According to HSE06 hybrid DFT, BiHf23O48 in Cm, #8 has a calculated band gap of 2.48 eV.